Computed values

AgAl7 (Fm-3m, #225) was studied in DFT-HSE06 (remark: doubtful: it includes the strain energy of another functional's geometry), where its energy of formation equals 0.02 eV per atom. Within DFT-r2SCAN, CaTiP2O8 (C2/m, #12) is found to have an energy of formation of -2.97 eV per atom. Within DFT (LDA), Ga3Al3N5Sb (Pmm2, #25) (remark: doubtful: it includes the strain energy of another functional's geometry) is found to have an energy of formation of -1.04 eV per atom. Ti2Ag2ZnF14 (C2/m, #12) was studied in DFT-r2SCAN, where its energy of formation equals -2.73 eV per atom. Within DFT-r2SCAN, IrNiP (P4/nmm, #129) is found to have an energy of formation of -0.43 eV per atom. Within PET-OMat-S (machine-learned potential), Sc3Au5 (P4/mmm, #123) is found to have an energy of formation of -0.82 eV per atom. GdVO4 (P4/nbm) was studied in SCAN+rVV10 (remark: doubtful: it includes the strain energy of another functional's geometry), where its energy of formation equals -3.27 eV per atom. Within DFT-HSE06, Hf3GeO8 (I-42m, #121) is found to have an energy of formation of -3.14 eV per atom.